[r²SCAN+D3(BJ)] In4Ga4Se5Te3 in No. 6: calculated maximum bandgap in the neighbourhood of the Fermi energy = 0.833 eV, calculated E_gap (HOMO-LUMO) = 0.833 eV
[DFT-r2SCAN] NaSc2BiO6 in No. 146, neutral O vacancy (V_O) (4-fold site), 40-atom cell: calculated maximum bandgap in the neighbourhood of the Fermi energy = 1.254 eV, calculated E_gap (HOMO-LUMO) = 1.254 eV
[DD-r²SCANH] ZrO2 in Pca21, V substituting for Zr, 1 in 16: calculated maximum bandgap in the neighbourhood of the Fermi energy = 3.944 eV, calculated E_gap (HOMO-LUMO) = 3.944 eV, total magnetic moment per cell = 1 μ_B, maximum local spin moment = 0.836 μ_B [experimental value: ZrO2 (phase not stated): band gap 5.8 eV (gate oxide)]
[HISS] CsNaMg2Sb2 in P4mm, Sn substituting for Sb (site 2 of 2), 1 in 8 (remark: doubtful): calculated maximum bandgap in the neighbourhood of the Fermi energy = 0.780 eV, total magnetic moment per cell = 1 μ_B